HSE run on Cd4Se3Te [#160], (11-20) face, d_slab = 6.6 Å finished: computed band gap = 2.25 eV
HSE06+D3(BJ) run on Ga4Al4Te3Se5 [#156], point defect P_Te (site 1 of 3), 1-in-9 replacement (remark: doubtful: it includes the strain energy of another functional's geometry) finished: substitution energy = 1.15 eV
r2SCAN+SOC run on MgRh2Al [P4/mmm], (110) surface, 4.2 Å film finished: surface energy = 2.03 J/m2
HSE12s run on C15 TiCo2 [#227] finished: density of states within about 0.4 eV of the Fermi level = 0.839 states/eV per atom